First-principles data

* SnPbSi₄Ge₆ in C222, no. 21: r2SCAN (remark: doubtful: it includes the strain energy of another functional's geometry) ΔH_f 0.13 eV per atom
* Pd₃GaBiS₂ in R3̄m, no. 166: PBE ΔH_f -0.33 eV per atom
* ScBiAl2O6 in R3: PBE (remark: doubtful: it includes the strain energy of another functional's geometry) ΔH_f -2.56 eV per atom
* TaPtS4 in P2/m: LDA ΔH_f -0.81 eV per atom
* BaCuRuAs₂ in I4̄m2, no. 119: LDA ΔH_f -0.50 eV per atom
* FeCoNi6 in R-3m: PET-OMat-S (machine-learned potential) ΔH_f 0.07 eV per atom
* Pb₂SeCTe₅ in P3m1, no. 156: MACE-MPA-0 (machine-learned potential) (remark: doubtful: it includes the strain energy of another functional's geometry) ΔH_f 0.38 eV per atom
* Hf₃TiO₈ in P4/mmm, no. 123: r2SCAN ΔH_f -3.53 eV per atom
* BaCu₂Se₂ in I4/mmm, no. 139: PBE ΔH_f -0.87 eV per atom
* Li₃CrNi₄O₈ in C2/m, no. 12: PBE+U ΔH_f -1.68 eV per atom
* CuSnO2 in P4mm: rVV10 ΔH_f -0.96 eV per atom
* Zn3InCrO6 in R3m: PBE+U ΔH_f -1.88 eV per atom
* Sn₃Si₂GeS₁₂ in P1, no. 1: SevenNet-0 (machine-learned potential) ΔH_f -0.37 eV per atom
* In₃GaAs₄ in Pmm2, no. 25: PBEsol ΔH_f -0.21 eV per atom
* Co2PtIrSi4 in Pm: PET-OMat-S (machine-learned potential) ΔH_f -0.61 eV per atom
* Ge2InScTe5 in P-3m1: LDA ΔH_f -0.45 eV per atom
* Hg6STe5 in P-4m2: r2SCAN ΔH_f -0.18 eV per atom
* cubic ZrH₂: PBE ΔH_f -0.58 eV per atom; vs observed: ZrH2 (I4/mmm): formation enthalpy = -40.4 kcal/mol (single crystal, 298.15 K)
* Ta4Rh3Co9 in P-6m2: PBE ΔH_f -0.29 eV per atom
* Ba₂PbSnO₆ in P4/mmm, no. 123: optB88-vdW (remark: doubtful: it includes the strain energy of another functional's geometry) ΔH_f -2.21 eV per atom
* WCoSi₄ in P4/mmm, no. 123: r2SCAN ΔH_f -0.17 eV per atom
* MnCoAgSn in F4̄3m, no. 216: LDA ΔH_f 0.27 eV per atom
* TiGaO₃ in R3c, no. 161: PBE (remark: doubtful: it includes the strain energy of another functional's geometry) ΔH_f -2.35 eV per atom
* MgZn₂O₃ in Cmc2₁, no. 36, Cmc21 chemical order, 56% hetero-pairs: MACE-MPA-0 (machine-learned potential) ΔH_f -1.97 eV per atom
* Ge₂CdZnO₄ in Cm, no. 8: rVV10 (remark: doubtful: it includes the strain energy of another functional's geometry) ΔH_f -1.27 eV per atom
* TaN in P-6m2: PET-OMat-S (machine-learned potential) ΔH_f -1.20 eV per atom; vs observed: TaN (hexagonal): formation enthalpy = -251 kJ/mol (298 K)
* Ca₂ZnO₃ in P6̄m2, no. 187: optB86b-vdW ΔH_f -2.51 eV per atom
* HfFe2 in Fd-3m: PBEsol ΔH_f -0.37 eV per atom
* BaSrHf2O6 in Pmm2: r2SCAN ΔH_f -3.64 eV per atom
* Sn₆C₅Ge in P3m1, no. 156: r2SCAN+rVV10 (remark: doubtful: it includes the strain energy of another functional's geometry) ΔH_f 0.71 eV per atom
* Ti₈Si₇Ge in P2/m, no. 10: AM05 (remark: doubtful: it includes the strain energy of another functional's geometry) ΔH_f -0.63 eV per atom
* Sb₄Se₃Te₃, atomically thin sheet: r2SCAN ΔH_f -0.20 eV per atom